Relaxed structures from a DFT study of COOH adsorbed on Ru(10-15) precovered with 2.2 tmm per nm²

They can include metastable forms and reference structures, such as a clean host or a free molecule. Learned potentials proposed many of the starting structures, and made any amorphous part.

A slab (C13H19O2Ru80), relaxed in rev-vdW-DF2 with the first 40 atoms held:
114
Lattice="12.5651 0 0 -1.1695 10.7792 0 0 0 25" pbc="T T F"
Ru 6.883 0.747 6
Ru 6.591 3.442 6
Ru 6.299 6.136 6
Ru 6.006 8.831 6
Ru 0.308 0.034 6.134
Ru 0.016 2.728 6.134
Ru -0.276 5.423 6.134
Ru -0.569 8.118 6.134
Ru 4.544 1.856 6.803
Ru 4.252 4.551 6.803
Ru 3.96 7.246 6.803
Ru 3.667 9.941 6.803
Ru 10.535 1.143 6.937
Ru 10.242 3.838 6.937
Ru 9.95 6.533 6.937
Ru 9.657 9.227 6.937
Ru 2.498 0.271 7.607
Ru 2.205 2.966 7.607
Ru 1.913 5.661 7.607
Ru 1.621 8.355 7.607
Ru 8.196 2.252 7.741
Ru 7.903 4.947 7.741
Ru 7.611 7.642 7.741
Ru 7.318 10.337 7.741
Ru 0.159 1.381 8.411
Ru -0.134 4.075 8.411
Ru -0.426 6.77 8.411
Ru -0.718 9.465 8.411
Ru 6.149 0.667 8.544
Ru 5.857 3.362 8.544
Ru 5.564 6.057 8.544
Ru 5.272 8.752 8.544
Ru 10.385 2.49 9.214
Ru 10.092 5.185 9.214
Ru 9.8 7.88 9.214
Ru 9.508 10.574 9.214
Ru 3.81 1.777 9.348
Ru 3.518 4.471 9.348
Ru 3.225 7.166 9.348
Ru 2.933 9.861 9.348
Ru 8.344 0.903 10.012
Ru 8.058 3.606 10.008
Ru 7.753 6.299 10.017
Ru 7.467 8.993 10.01
Ru 1.769 0.184 10.139
Ru 1.466 2.881 10.134
Ru 1.183 5.58 10.128
Ru 0.881 8.267 10.111
Ru 6.009 2.015 10.775
Ru 5.705 4.72 10.769
Ru 5.404 7.407 10.779
Ru 5.11 10.102 10.803
Ru 11.971 1.318 10.94
Ru 11.388 6.682 10.905
Ru 11.115 9.37 10.918
Ru 11.682 3.988 10.953
Ru 3.94 0.431 11.596
Ru 3.623 3.128 11.637
Ru 3.334 5.837 11.632
Ru 3.041 8.525 11.622
Ru 9.613 2.42 11.725
Ru 9.374 5.12 11.693
Ru 9.053 7.805 11.717
Ru 8.729 10.49 11.741
Ru 1.592 1.504 12.343
Ru 1.306 4.286 12.327
Ru 0.973 6.913 12.334
Ru 7.252 3.477 12.446
Ru 0.72 9.665 12.38
Ru 7.574 0.815 12.467
Ru 6.991 6.201 12.502
Ru 6.676 8.927 12.462
Ru 11.652 5.377 13.144
Ru 11.251 8.073 13.129
Ru 10.863 10.681 13.074
Ru 5.316 1.985 13.22
Ru 11.882 2.671 13.166
Ru 4.977 4.593 13.24
Ru 4.703 7.351 13.287
Ru 4.35 10.054 13.339
C 1.289 10.525 14.306
H 2.185 0.834 14.399
C 7.675 6.075 14.563
H 9.445 3.004 14.728
H 8.298 5.185 14.711
H 8.201 7.006 14.801
C 2.691 10.345 14.751
C 10.461 2.627 14.868
H 2.628 8.18 14.902
C 10.803 8.848 14.947
C 4.768 0.684 14.967
H 4.259 1.69 15.015
C 6.313 5.961 15.03
C 3.265 9.064 15.026
H 0.607 9.987 14.981
O 10.791 10.12 15.121
H 10.524 1.599 15.238
C 0.243 2.928 15.163
C 11.511 3.546 15.2
C 5.713 4.662 15.246
C 11.324 4.997 15.206
H 1.131 3.557 15.278
C 5.533 7.155 15.258
H 6.411 3.85 15.48
H 10.316 5.336 15.476
H 6.112 8.055 15.501
H 0.337 1.911 15.554
H -0.467 5.563 15.741
H 5.521 0.575 15.757
H 3.982 9.014 15.849
H 4.811 4.657 15.875
H 4.664 7.005 15.912
O 10.413 8.112 16.009
H 10.172 8.739 16.73

A slab (C13H19O2Ru80), relaxed in rev-vdW-DF2 with the first 40 atoms held:
114
Lattice="12.5651 0 0 -1.1695 10.7792 0 0 0 25" pbc="T T F"
Ru 6.883 0.747 6
Ru 6.591 3.442 6
Ru 6.299 6.136 6
Ru 6.006 8.831 6
Ru 0.308 0.034 6.134
Ru 0.016 2.728 6.134
Ru -0.276 5.423 6.134
Ru -0.569 8.118 6.134
Ru 4.544 1.856 6.803
Ru 4.252 4.551 6.803
Ru 3.96 7.246 6.803
Ru 3.667 9.941 6.803
Ru 10.535 1.143 6.937
Ru 10.242 3.838 6.937
Ru 9.95 6.533 6.937
Ru 9.657 9.227 6.937
Ru 2.498 0.271 7.607
Ru 2.205 2.966 7.607
Ru 1.913 5.661 7.607
Ru 1.621 8.355 7.607
Ru 8.196 2.252 7.741
Ru 7.903 4.947 7.741
Ru 7.611 7.642 7.741
Ru 7.318 10.337 7.741
Ru 0.159 1.381 8.411
Ru -0.134 4.075 8.411
Ru -0.426 6.77 8.411
Ru -0.718 9.465 8.411
Ru 6.149 0.667 8.544
Ru 5.857 3.362 8.544
Ru 5.564 6.057 8.544
Ru 5.272 8.752 8.544
Ru 10.385 2.49 9.214
Ru 10.092 5.185 9.214
Ru 9.8 7.88 9.214
Ru 9.508 10.574 9.214
Ru 3.81 1.777 9.348
Ru 3.518 4.471 9.348
Ru 3.225 7.166 9.348
Ru 2.933 9.861 9.348
Ru 8.344 0.905 10.015
Ru 8.055 3.594 10.015
Ru 7.762 6.296 10.016
Ru 7.464 8.994 10.013
Ru 1.764 0.193 10.121
Ru 1.472 2.887 10.13
Ru 1.184 5.579 10.126
Ru 0.895 8.28 10.128
Ru 5.996 2.016 10.772
Ru 5.708 4.71 10.759
Ru 5.424 7.402 10.773
Ru 5.121 10.104 10.77
Ru 11.966 1.302 10.896
Ru 11.677 4.014 10.927
Ru 11.092 9.369 10.921
Ru 11.386 6.675 10.961
Ru 3.926 0.432 11.62
Ru 3.633 3.111 11.633
Ru 3.347 5.805 11.634
Ru 3.056 8.519 11.646
Ru 9.632 2.409 11.733
Ru 9.322 5.094 11.723
Ru 9.031 7.803 11.726
Ru 8.756 10.486 11.731
Ru 1.305 4.24 12.321
Ru 1.008 6.952 12.324
Ru 0.697 9.584 12.318
Ru 1.555 1.536 12.389
Ru 7.591 0.816 12.519
Ru 7.242 3.545 12.462
Ru 6.976 6.211 12.46
Ru 6.663 8.869 12.456
Ru 11.803 2.643 13.104
Ru 11.319 8.057 13.104
Ru 10.929 10.704 13.099
Ru 11.605 5.364 13.178
Ru 4.689 7.321 13.248
Ru 4.386 10.012 13.246
Ru 5.285 1.964 13.261
Ru 4.987 4.633 13.287
C 1.991 1.6 14.534
C 8.167 0.835 14.622
H 9.084 5.386 14.662
H 2.71 0.803 14.76
H 8.64 1.801 14.838
H 2.374 2.6 14.776
C 10.146 5.193 14.838
H 7.658 10.762 14.821
C 0.624 1.338 14.954
C 10.536 7.69 15.041
C 6.794 0.693 15.067
C 5.011 5.484 15.134
C 11 6.307 15.129
H 9.447 7.813 15.084
C -0.997 10.761 15.134
C 12.278 2.442 15.173
C -0.163 5.994 15.172
C 5.989 1.878 15.27
H 10.364 4.226 15.295
H 0.549 6.82 15.271
O 4.928 6.753 15.271
H -0.209 10.03 15.344
C 5.063 10.152 15.262
H 6.536 2.79 15.53
H 0.195 3.349 15.539
H 5.773 9.353 15.501
H 11.36 2.186 15.721
H 0.163 5.072 15.653
H 11.062 8.378 15.713
H 10.662 10.628 15.74
H 5.075 1.745 15.868
H 4.143 10.107 15.863
O 5.009 4.774 16.279
H 4.94 5.415 17.025

A slab (C13H19O2Ru80), relaxed in rev-vdW-DF2 with the first 40 atoms held:
114
Lattice="12.5651 0 0 -1.1695 10.7792 0 0 0 25" pbc="T T F"
Ru 6.883 0.747 6
Ru 6.591 3.442 6
Ru 6.299 6.136 6
Ru 6.006 8.831 6
Ru 0.308 0.034 6.134
Ru 0.016 2.728 6.134
Ru -0.276 5.423 6.134
Ru -0.569 8.118 6.134
Ru 4.544 1.856 6.803
Ru 4.252 4.551 6.803
Ru 3.96 7.246 6.803
Ru 3.667 9.941 6.803
Ru 10.535 1.143 6.937
Ru 10.242 3.838 6.937
Ru 9.95 6.533 6.937
Ru 9.657 9.227 6.937
Ru 2.498 0.271 7.607
Ru 2.205 2.966 7.607
Ru 1.913 5.661 7.607
Ru 1.621 8.355 7.607
Ru 8.196 2.252 7.741
Ru 7.903 4.947 7.741
Ru 7.611 7.642 7.741
Ru 7.318 10.337 7.741
Ru 0.159 1.381 8.411
Ru -0.134 4.075 8.411
Ru -0.426 6.77 8.411
Ru -0.718 9.465 8.411
Ru 6.149 0.667 8.544
Ru 5.857 3.362 8.544
Ru 5.564 6.057 8.544
Ru 5.272 8.752 8.544
Ru 10.385 2.49 9.214
Ru 10.092 5.185 9.214
Ru 9.8 7.88 9.214
Ru 9.508 10.574 9.214
Ru 3.81 1.777 9.348
Ru 3.518 4.471 9.348
Ru 3.225 7.166 9.348
Ru 2.933 9.861 9.348
Ru 8.351 0.906 10.028
Ru 8.057 3.605 10.019
Ru 7.756 6.293 10.015
Ru 7.47 8.992 10.012
Ru 1.775 0.198 10.134
Ru 1.468 2.881 10.117
Ru 1.182 5.584 10.126
Ru 0.893 8.273 10.122
Ru 6.008 2.017 10.751
Ru 5.703 4.712 10.776
Ru 5.411 7.405 10.77
Ru 5.117 10.106 10.775
Ru 11.975 1.31 10.948
Ru 11.383 6.682 10.911
Ru 11.108 9.38 10.938
Ru 11.68 3.986 10.951
Ru 3.931 0.419 11.643
Ru 3.63 3.124 11.636
Ru 3.33 5.824 11.625
Ru 3.044 8.517 11.649
Ru 9.613 2.415 11.727
Ru 9.364 5.112 11.701
Ru 9.058 7.799 11.708
Ru 8.753 10.485 11.716
Ru 1.588 1.51 12.33
Ru 1.303 4.264 12.318
Ru 0.983 6.91 12.337
Ru 0.719 9.624 12.326
Ru 7.554 0.828 12.489
Ru 7.248 3.487 12.455
Ru 6.996 6.239 12.504
Ru 6.655 8.925 12.455
Ru 11.648 5.368 13.14
Ru 11.3 8.09 13.14
Ru 11.011 10.706 13.104
Ru 5.213 1.963 13.246
Ru 11.887 2.664 13.165
Ru 4.998 4.609 13.241
Ru 4.673 7.326 13.255
Ru 4.43 10.039 13.316
C 7.602 6.436 14.586
H 9.459 3.002 14.741
H 8.373 5.683 14.778
H 7.946 7.455 14.801
H 7.755 0.703 14.882
C 10.472 2.612 14.875
C 5.866 10.643 14.943
C 6.266 6.104 15.028
C 11.012 8.877 14.989
H 10.535 1.585 15.247
C 0.261 2.92 15.158
C 11.527 3.53 15.201
C 5.884 4.722 15.177
C 11.332 4.98 15.202
O 10.935 10.145 15.153
C 5.681 0.224 15.31
C 5.324 1.641 15.335
H 1.146 3.555 15.265
H 6.728 4.035 15.308
C 5.301 7.146 15.286
H 6.328 9.735 15.334
C 3.531 9.959 15.329
H 2.482 10.255 15.425
H 0.37 1.901 15.542
H 10.324 5.311 15.481
H 4.312 1.845 15.72
H -0.46 5.555 15.729
H 5.723 8.076 15.675
H 6.078 2.272 15.814
H 4.404 6.822 15.836
H 3.771 8.987 15.755
H 5.048 4.519 15.863
O 10.823 8.132 16.096
H 10.661 8.751 16.846

A slab (C13H19O2Ru80), relaxed in rev-vdW-DF2 with the first 40 atoms held:
114
Lattice="12.5651 0 0 -1.1695 10.7792 0 0 0 25" pbc="T T F"
Ru 6.883 0.747 6
Ru 6.591 3.442 6
Ru 6.299 6.136 6
Ru 6.006 8.831 6
Ru 0.308 0.034 6.134
Ru 0.016 2.728 6.134
Ru -0.276 5.423 6.134
Ru -0.569 8.118 6.134
Ru 4.544 1.856 6.803
Ru 4.252 4.551 6.803
Ru 3.96 7.246 6.803
Ru 3.667 9.941 6.803
Ru 10.535 1.143 6.937
Ru 10.242 3.838 6.937
Ru 9.95 6.533 6.937
Ru 9.657 9.227 6.937
Ru 2.498 0.271 7.607
Ru 2.205 2.966 7.607
Ru 1.913 5.661 7.607
Ru 1.621 8.355 7.607
Ru 8.196 2.252 7.741
Ru 7.903 4.947 7.741
Ru 7.611 7.642 7.741
Ru 7.318 10.337 7.741
Ru 0.159 1.381 8.411
Ru -0.134 4.075 8.411
Ru -0.426 6.77 8.411
Ru -0.718 9.465 8.411
Ru 6.149 0.667 8.544
Ru 5.857 3.362 8.544
Ru 5.564 6.057 8.544
Ru 5.272 8.752 8.544
Ru 10.385 2.49 9.214
Ru 10.092 5.185 9.214
Ru 9.8 7.88 9.214
Ru 9.508 10.574 9.214
Ru 3.81 1.777 9.348
Ru 3.518 4.471 9.348
Ru 3.225 7.166 9.348
Ru 2.933 9.861 9.348
Ru 8.334 0.899 10.005
Ru 8.057 3.603 10.018
Ru 7.788 6.285 10.023
Ru 7.468 8.994 10.017
Ru 1.764 0.196 10.119
Ru 1.466 2.886 10.116
Ru 1.178 5.585 10.126
Ru 0.884 8.277 10.122
Ru 5.986 2.012 10.808
Ru 5.707 4.703 10.779
Ru 5.409 7.413 10.779
Ru 5.107 10.101 10.788
Ru 11.993 1.318 10.931
Ru 11.669 3.992 10.934
Ru 11.388 6.668 10.931
Ru 11.106 9.368 10.939
Ru 3.925 0.43 11.619
Ru 3.626 3.124 11.603
Ru 3.331 5.827 11.639
Ru 3.049 8.534 11.627
Ru 9.645 2.375 11.688
Ru 9.076 7.809 11.704
Ru 8.757 10.509 11.712
Ru 9.31 5.102 11.86
Ru 1.266 4.263 12.329
Ru 1.017 6.94 12.342
Ru 0.728 9.615 12.318
Ru 1.577 1.575 12.382
Ru 6.931 6.195 12.435
Ru 7.555 0.821 12.459
Ru 7.292 3.497 12.495
Ru 6.713 8.895 12.501
Ru 11.84 2.683 13.114
Ru 11.655 5.407 13.143
Ru 10.93 10.707 13.091
Ru 4.964 4.649 13.225
Ru 4.688 7.285 13.24
Ru 11.373 8.111 13.164
Ru 5.214 1.955 13.329
Ru 4.43 10.032 13.32
C 8.822 4.583 13.972
H 8.093 3.727 14.248
C 2.137 1.982 14.467
H 8.408 5.486 14.458
C 7.481 8.732 14.537
C 10.131 4.247 14.607
H 8.145 7.868 14.663
C 3.578 2.026 14.788
H 9.762 2.112 14.753
H 1.653 2.931 14.759
C 10.558 2.868 14.786
H 7.976 9.68 14.777
C 4.339 3.262 14.946
H 3.707 4.189 14.925
C 4.346 0.835 15.036
H 1.648 1.155 15.005
C 6.127 8.579 15.01
C 11.315 8.975 15.005
H 2.625 10.663 14.983
C 10.884 5.342 15.144
O 11.118 10.237 15.135
C 5.536 7.271 15.207
C 5.329 9.756 15.264
H 10.349 6.263 15.383
H 6.242 6.454 15.405
H 5.904 10.661 15.505
H 11.261 2.711 15.623
H 5.084 0.888 15.841
H 5.081 3.284 15.755
H 11.71 5.111 15.825
H 4.658 7.244 15.869
H 4.489 9.584 15.948
O 11.457 8.299 16.163
H 11.374 8.953 16.896

A slab (C12H18Ru80), relaxed in rev-vdW-DF2 with the first 40 atoms held:
110
Lattice="12.5651 0 0 -1.1695 10.7792 0 0 0 25" pbc="T T F"
Ru 6.883 0.747 6
Ru 6.591 3.442 6
Ru 6.299 6.136 6
Ru 6.006 8.831 6
Ru 0.308 0.034 6.134
Ru 0.016 2.728 6.134
Ru -0.276 5.423 6.134
Ru -0.569 8.118 6.134
Ru 4.544 1.856 6.803
Ru 4.252 4.551 6.803
Ru 3.96 7.246 6.803
Ru 3.667 9.941 6.803
Ru 10.535 1.143 6.937
Ru 10.242 3.838 6.937
Ru 9.95 6.533 6.937
Ru 9.657 9.227 6.937
Ru 2.498 0.271 7.607
Ru 2.205 2.966 7.607
Ru 1.913 5.661 7.607
Ru 1.621 8.355 7.607
Ru 8.196 2.252 7.741
Ru 7.903 4.947 7.741
Ru 7.611 7.642 7.741
Ru 7.318 10.337 7.741
Ru 0.159 1.381 8.411
Ru -0.134 4.075 8.411
Ru -0.426 6.77 8.411
Ru -0.718 9.465 8.411
Ru 6.149 0.667 8.544
Ru 5.857 3.362 8.544
Ru 5.564 6.057 8.544
Ru 5.272 8.752 8.544
Ru 10.385 2.49 9.214
Ru 10.092 5.185 9.214
Ru 9.8 7.88 9.214
Ru 9.508 10.574 9.214
Ru 3.81 1.777 9.348
Ru 3.518 4.471 9.348
Ru 3.225 7.166 9.348
Ru 2.933 9.861 9.348
Ru 8.343 0.905 10.016
Ru 8.054 3.594 10.009
Ru 7.763 6.296 10.006
Ru 7.466 8.993 10.007
Ru 1.764 0.192 10.12
Ru 1.474 2.887 10.129
Ru 1.182 5.577 10.124
Ru 0.894 8.278 10.125
Ru 5.998 2.01 10.775
Ru 5.709 4.716 10.787
Ru 5.423 7.401 10.788
Ru 5.122 10.103 10.775
Ru 11.968 1.302 10.895
Ru 11.675 4.013 10.927
Ru 11.093 9.368 10.921
Ru 11.387 6.676 10.959
Ru 3.928 0.431 11.616
Ru 3.635 3.111 11.641
Ru 3.047 8.522 11.642
Ru 9.639 2.406 11.729
Ru 9.327 5.094 11.719
Ru 3.339 5.812 11.654
Ru 9.041 7.804 11.72
Ru 8.758 10.488 11.731
Ru 1.298 4.236 12.32
Ru 1.008 6.954 12.323
Ru 0.701 9.581 12.316
Ru 1.557 1.542 12.385
Ru 7.587 0.82 12.524
Ru 7.252 3.544 12.454
Ru 6.971 6.216 12.471
Ru 6.678 8.875 12.456
Ru 11.804 2.641 13.104
Ru 11.319 8.058 13.105
Ru 10.931 10.704 13.099
Ru 5.024 4.65 13.214
Ru 11.604 5.364 13.176
Ru 4.738 7.313 13.216
Ru 5.27 1.977 13.258
Ru 4.383 9.99 13.256
C 1.979 1.617 14.534
C 8.134 0.882 14.634
H 9.091 5.393 14.665
H 8.797 0.034 14.845
H 2.708 0.829 14.762
H 8.602 1.851 14.844
H 2.348 2.622 14.777
C 10.152 5.196 14.84
C 0.615 1.338 14.955
C 10.553 7.691 15.049
C 6.759 0.738 15.074
C 11.011 6.306 15.132
H 9.464 7.819 15.099
C -0.989 10.756 15.132
C 12.255 2.43 15.177
C -0.153 5.987 15.169
C 5.945 1.919 15.28
H 10.367 4.227 15.295
H 0.561 6.81 15.266
H -0.193 10.033 15.337
C 5.034 10.194 15.277
H 5.758 9.415 15.546
H 6.494 2.829 15.552
H 0.156 3.341 15.557
H 0.172 5.063 15.645
H 11.335 2.157 15.715
H 11.088 8.375 15.718
H 10.673 10.611 15.741
H 5.032 1.77 15.875
H 4.113 10.153 15.876
